compound; symmetry; method; remark; result
C6H8MnN2O4S; Cmcm; r2SCAN+rVV10; -; "calculated change in the smallest direct energy gap per unit volumetric strain 5.62 eV; d(log moment)/d(log volume) -0.02; bulk modulus 26.7 GPa"
Ho7PtI12; R-3; r2SCAN+rVV10; "4f levels left out; 4f moments left out"; "calculated change in the smallest direct energy gap per unit volumetric strain -0.39 eV; d(log moment)/d(log volume) 0.42; bulk modulus 25.3 GPa"
Ca3PbF2; Cmcm; r²SCAN; -; "calculated change in the smallest direct energy gap per unit volumetric strain -3.75 eV; bulk modulus 43.0 GPa"
Sr2HoCu2GaO7; Ima2; r²SCAN; "4f levels left out; 4f moments left out"; "calculated change in the smallest direct energy gap per unit volumetric strain -0.32 eV; d(log moment)/d(log volume) 0.28; bulk modulus 122 GPa"
CaAt2; P-3m1; r2SCAN+rVV10; -; "calculated change in the smallest direct energy gap per unit volumetric strain 0.00 eV; bulk modulus 14.2 GPa"
Dy2Zn(SO4)2(TeO3)2; P-1; r²SCAN; 4f levels left out; "calculated change in the smallest direct energy gap per unit volumetric strain -0.22 eV; bulk modulus 49.8 GPa"
CaMgSi2P4; I-4; r²SCAN; -; "calculated change in the smallest direct energy gap per unit volumetric strain -0.17 eV; bulk modulus 46.7 GPa"
tetraindium triselenide; Pnnm; r2SCAN+rVV10; -; "calculated change in the smallest direct energy gap per unit volumetric strain 1.58 eV; bulk modulus 32.8 GPa"